First-principles data

Within LAK ΔSCF on r²SCAN geometries, an O atom (neighbours Zn at 1.96 Å (which has 4 O), Zn at 2.02 Å (4 O), Zn at 2.09 Å (4 O), In at 2.20 Å (6 O)) in amorphous InGaZnO4 (cooled at 3 K/ps) (defect-free, quenched sample 7) (remark: not checked against measurements; a learned potential made the glass) is found to have an O 1s binding energy relative to the average for oxygen in the defect-free film of -0.11 eV.
Within ωB97M(2) with measured sublimation enthalpies and rev-vdW-DF2's formation energy of the solid, the reaction Ti(N(CH3)2)2Cl2(g) + Si3H8(g) → TiSi2(s) + 2 CH3NCH2(g) + SiCl2(g) + 5 H2(g) (remark: the same calculation in ωB97M-V missed its lab check) is found to have a ΔHr at 298 K of 3.05 eV.
Pd_Al-V_Al pair in cubic PdAl (#198) was studied in r²SCAN + transition-state theory with r²SCAN vibrations (remark: this method missed its lab check on diffusion in compounds), where its log10 of the defect diffusion coefficient in cm²/s at 300 °C equals -12.3.
Within harmonic transition-state theory on r²SCAN+rVV10//rev-vdW-DF2, the reaction HCO* → CO* + H* on Mo(321) (remark: the same calculation in rev-vdW-DF2 missed its lab check on barriers) is found to have a log10(k1/s⁻¹), forward step, T = 200 °C of 8.7, a log10(k1/s⁻¹), forward step, T = 300 °C of 9.6, a log10(k1/s⁻¹), forward step, T = 400 °C of 10.2 and a log10 kb (s⁻¹ per site, unit coverages) at 300 °C of 4.0.